α-cristobalite SiO2(101) with a single-silanol density of 4.9 nm⁻², reaction O-GeF3* + H2O → O-GeF2(OH)* + HF (co-reactant's ligand exchange; following O-H* + GeF4 → O-GeF3* + HF; the grafted Ge is bonded to one O of the surface), 1.63 nm² cell
functional: r²SCAN+rVV10
remark: this method missed its lab check on barriers; a higher saddle may lie on the way
energy barrier relative to the adsorbed reactants: 0.41 eV
transition-state energy relative to the separated reactants: -0.46 eV
transition-state energy relative to the adsorbed products: 0.30 eV
overall ΔE‡ including the desorption step (greatest rise from any state to any that follows it): 0.84 eV

Ge(100)(2×1) with two H atoms per dimer (one on each Ge), etch step (*Ge)2GeI2 + HI(g) → (*Ge)GeI3 + *GeH (HI breaking the Ge-Ge back bond; once the site has reacted with 1 HI), 1.28 nm² cell
functional: HSE06-D3(BJ)//r²SCAN+rVV10 with a ωB97M-V cluster correction
remark: r2SCAN+rVV10 missed its lab check on barriers; a lower path may exist
activation barrier relative to the adsorbed reactants: 1.47 eV
transition-state energy relative to the separated reactants: 1.15 eV
Ea,rev: 1.58 eV
largest energy rise from any state to a later one on the reaction profile (overall barrier): 1.47 eV

Si(100)(2×1) with two F atoms per dimer (one on each Si), etch step (*Si)2SnF2 → the surface without it + SnF2(g) (SnF2 leaving; once the site has reacted with 1 F2; Sn in place of the reacting Si atom), 1.18 nm² cell
functional: rev-vdW-DF2//r²SCAN+rVV10
remark: r2SCAN+rVV10 missed its lab check on barriers; a higher saddle may lie on the way; the saddle covers only a later part of the step; the saddle may be that of another motion
reaction barrier: 0.76 eV
effective activation energy Ea,eff (largest rise from any state to any subsequent state, desorption included): 1.52 eV

NH2/NH-terminated β-Si3N4(0001) (6.0 NH2/nm², 6.0 NH/nm²), etch step (*N)Si(OH)3 + H2O(g) + H2O(g) → *NH + H2O(g) + Si(OH)4(g) (H2O breaking the last Si-N back bond, with a second H2O as the proton's relay; once the site has reacted with 2 H2O), 1.50 nm² cell
functional: rev-vdW-DF2//r²SCAN+rVV10
remark: r2SCAN+rVV10 missed its lab check on barriers
activation barrier relative to the adsorbed reactants: 1.79 eV
transition-state energy relative to the separated reactants: 0.58 eV
transition-state energy relative to the adsorbed products: 2.03 eV